compound & space group & system & functional & remark & result \\
\hline
rhombohedral PtPdAgB (11-20) & R3m & thickness t = 4.6 Å & HSE06 & - & density of states within about 0.2 eV of the Fermi energy 0.312 states/eV per atom \\
CePd2Si2 & I4/mmm, no. 139 & (100)-oriented surface, 8.3 Å film & LDA & - & density of states within about 0.2 eV of the Fermi energy 2.216 states/eV per atom; degree of spin polarisation around E$_{F}$ 52.92 %; highest spin magnetic moment among all atomic sites 0.819 Bohr magnetons \\
orthorhombic Pd$_{2}$B (110) & Pnnm & thickness t = 13.8 Å & PBEsol & - & density of states within about 0.2 eV of the Fermi energy 0.295 states/eV per atom \\
tetragonal RuZn$_{4}$ & I4/m & - & HSE06 & - & density of states within about 0.2 eV of the Fermi energy 0.225 states/eV per atom \\
NbRhAl2 & - & (110) film, about 8 Å thick (on the ordered crystal's own axes) & MS-B86bl & - & density of states within about 0.2 eV of the Fermi energy 0.619 states/eV per atom \\
orthorhombic NiS$_{2}$ (100) & Pnnm & thickness t = 13.6 Å & r2SCAN+rVV10 & - & density of states within about 0.2 eV of the Fermi energy 0.762 states/eV per atom \\
trigonal Ru$_{2}$CoAl$_{3}$ & P-3m1 & - & SOGGA & - & density of states within about 0.2 eV of the Fermi energy 0.747 states/eV per atom \\
orthorhombic Mg$_{3}$Y$_{2}$Co$_{2}$ (100) & Cmmm & thickness t = 3.7 Å & PBEsol & - & density of states within about 0.2 eV of the Fermi energy 0.953 states/eV per atom; degree of spin polarisation around E$_{F}$ -27.95 %; highest spin magnetic moment among all atomic sites 1.097 Bohr magnetons \\
tetragonal Mn$_{5}$Fe$_{2}$Ni$_{3}$ & P4/mmm & - & PBEsol & - & density of states within about 0.2 eV of the Fermi energy 0.959 states/eV per atom; degree of spin polarisation around E$_{F}$ 15.59 %; G$_{VRH}$ 78.71 GPa; E$_{VRH}$ 207.5 GPa; elastic stiffness constant C$_{11}$ 240.2 GPa; elastic stiffness constant C$_{12}$ 183.7 GPa \\
monoclinic Au$_{6}$Ag$_{5}$Ge (010) & C2/m & thickness t = 13.0 Å & r²SCAN & - & density of states within about 0.2 eV of the Fermi energy 0.275 states/eV per atom \\
tetragonal Ba$_{8}$Ca (110) & I4/mmm & thickness t = 9.0 Å & PBEsol & - & density of states within about 0.2 eV of the Fermi energy 1.755 states/eV per atom \\
tetragonal Ir$_{2}$PtNiAl$_{4}$ (110) & P4mm & thickness t = 8.3 Å & PBEsol & doubtful & density of states within about 0.2 eV of the Fermi energy 0.407 states/eV per atom \\
tetragonal ScZn$_{2}$Ga$_{2}$ & I4/mmm & - & LDA & - & density of states within about 0.2 eV of the Fermi energy 0.234 states/eV per atom \\
CaLaZnIn & - & film with its surfaces parallel to the (110) planes, ca. 8 Å thick, outermost calcium exchanged for strontium & HSE06 & - & density of states within about 0.2 eV of the Fermi energy 0.456 states/eV per atom \\
monoclinic Mg$_{5}$HfAu$_{6}$ (100) & C2/m & thickness t = 13.9 Å & SG4 & - & density of states within about 0.2 eV of the Fermi energy 0.388 states/eV per atom \\
tetragonal LaCoSb$_{2}$ (101) & P4/nmm & thickness t = 4.0 Å & r²SCAN & - & density of states within about 0.2 eV of the Fermi energy 0.547 states/eV per atom; degree of spin polarisation around E$_{F}$ -33.14 %; highest spin magnetic moment among all atomic sites 1.320 Bohr magnetons \\